Computed values

Compound & Symmetry & Case & Functional & Result \\
\hline
ErPdSb & F-43m & (310) surface & r²SCAN & E$_{surf}$ 1.30 J/m2 \\
stannite-type Cu$_2$ZnGeSe$_4$ & - & - & r²SCAN+rVV10 & elongation of the crystal's equilibrium form 1; degree of flatness of the equilibrium particle shape 1.16; weighted surface energy of the Wulff shape 0.60 J/m2; formation energy of a 5 nm nanoparticle -0.318 eV/atom; ECS sphericity 0.95; relative area of the {001} form in the equilibrium morphology 13.4 % \\
monoclinic ZnWO$_4$ & - & neutral O vacancy defect (Vac$_{O}$), O-rich conditions & r²SCAN & defect formation energy 5.24 eV \\
CdZn$_4$S$_5$ & R3m & - & r²SCAN+rVV10 & magnetic moment 0.00 μ_B/atom \\